DFT results

With r2SCAN shifted to the HSE06 gap, we obtain for huntite-type neodymium gallium borate a refractive index at 589 nm (across c) of 1.82 and a refractive index at 589 nm (along c) of 1.75.

Calculations on KSn$_{4}$P$_{3}$O$_{12}$ [R3c, #161] with r2SCAN shifted to the HSE06 gap yield a refractive index at 589 nm (across c) of 1.87 and a refractive index at 589 nm (along c) of 1.86.